DFT results

rhombohedral NaAg3ZrSeS3 [R3m] by DFT-HSE06 → elastic Debye temperature θD 197.5 K
K3ScH5F [P1] by PET-MAD-S 1.6 (machine-learned potential) → elastic Debye temperature θD 291.0 K
orthorhombic Al5As4Sb [Imm2] by MACE-MPA-0 (machine-learned potential) → elastic Debye temperature θD 335.7 K
monoclinic ScNi8P2 [C2/m] by DFT-PBEsol → elastic Debye temperature θD 469.1 K